Compound; Symmetry; System; Theory; Seebeck coefficient at 600 K (doping 1e+18 per cm³) [μV/K]; Seebeck coefficient at 600 K (doping 1e+19 per cm³) [μV/K]; Seebeck coefficient at 600 K (doping 1e+20 per cm³) [μV/K]; Seebeck coefficient at 600 K (doping 1e+21 per cm³) [μV/K]
TbSF; P4/nmm; holes; DFT-HSE06; 649; 451; 255; 86
PZT 75/25 (Pb4Zr3TiO12); I4mm; hole carriers; HSE06+SOC; 587; 389; 200; 65